| crystal | system | functional | remark | activation barrier (from the adsorbed state) [eV] | transition-state energy (relative to the separated reactants) [eV] | reverse barrier (from the adsorbed products) [eV] |
|---|---|---|---|---|---|---|
| α-cristobalite SiO2(101) with 4.9 Q3 silanols per nm² | etch step (*O)3SiF + HF(g) + H2O(g) → (*O)2SiF2 + *OH + H2O(g) (HF breaking the Si-O back bond, with H2O as the proton's relay), A = 1.63 nm² per surface cell | ωB97M-V//r²SCAN+rVV10 | r2SCAN+rVV10 missed its lab check on barriers; a lower path may exist | 1.37 | 0.18 | 0.55 |